DFT results

Compound; Case; Method; Remark; s-like net spin within the atom's PAW radius [electrons]
InGaZnO4 quenched into the amorphous state at 270 K ps⁻¹; "H atom (neighbours Ga at 1.79 Å (which has 5 O), In at 1.97 Å (5 O); nearest O at 2.45 and 2.56 Å) at an O vacancy with one H 3.7 Å away (charge 0; as H on metal; the missing O was bonded to 2 In and 1 Ga; the metals nearest to the vacant site are In at 2.0 Å, Zn at 2.2 Å, Zn at 2.6 Å, Zn at 2.7 Å and Ga at 2.9 Å)"; LAK on r2SCAN geometries; "a learned potential made the glass; it may ionize in a larger cell"; 0.007